Computed values

r²SCAN on r²SCAN+rVV10 geometries run on bare cubic TaN(100), distorted, surface Ta atom (bonded to 5 N, and to O of the adsorbate; 0.6 Å below the adsorbate-free surface's top heavy atom) beside intact adsorbed MeOH, coverage 0.65 per nm² (remark: the thin slab distorts; the surface is metastable, as it has a lower form) finished: ground-state Bader charge of Ta = 1.84 e, atoms-in-molecules (AIM) charge on Ta with the core vacancy present and its charge counted = 1.34 e